Calculated properties

Re3Mn3In2C2 [P-4m2], -1.5% biaxial strain in the (001) plane
functional: DFT (PBEsol)
remark: not the ground state
net spin moment: 0.63 μB per atom

RuIrCo2 [C2/m], ε = +1.6% along [010], all other strain components zero
functional: DFT (PBE)
remark: doubtful
net spin moment: 0.68 μB per atom

Ca3Mn2InO8 [Pmm2]
functional: r2SCAN meta-GGA
net spin moment: 0.50 μB per atom

Co5Pd3 [Pm], +1% (100) biaxial strain
functional: r2SCAN meta-GGA
net spin moment: 1.30 μB per atom